DFT results

Substitutional Hf on the Al site neighboring substitutional Zr on the Al site (Hf_{Al}–Zr_{Al}) in 2H-AlN (charge 0, spin 1, about Cs symmetry, nucleus: Al with 4 N at 1.87 to 1.92 Å, 4.67 Å from the atom with the most spin) was studied in r2SCAN on HSE06 geometries (remark: the ground state is unsure; the isotropic part lacks core polarization), where its isotropic ²⁷Al hyperfine coupling a equals 9.67 MHz and its axial ²⁷Al hyperfine coupling b (A∥ = a + 2b) equals 0.53 MHz.